| Formula | System | Theory | Remark | Result |
|---|---|---|---|---|
| substrate-free HfO2 film 7 cation layers thick, cut parallel to the (011) plane of the antipolar Pbca crystal | indices in the a, b, c = 10.0, 5.2, 5.0 Å setting, adsorbate-free | LDA on r2SCAN+rVV10 geometries | not checked against measurements | specific surface energy (mean of both faces) 2.06 J/m^2; ΔE vs. bulk monoclinic (P21/c) 694.0 meV per cation; E(parent bulk) − E(monoclinic P21/c bulk) 28.9 meV per cation; magnitude of the vacuum potential step across the slab 0.00 eV |
| unsupported (101) nanosheet comprising 8 cationic layers of orthorhombic Pbcn-ZrO2 | Miller indices referred to a 5.0 × 5.6 × 5.2 Å cell, 3 H2O adsorbed per 41 Å² surface cell on each side | PBEsol on r2SCAN+rVV10 geometries | the same calculation in r2SCAN+rVV10 missed its lab check; the Pbcn crystal isn't quite a minimum | specific surface energy (mean of both faces, relative to the crystal and free H2O at 0 K) -0.23 J/m^2 |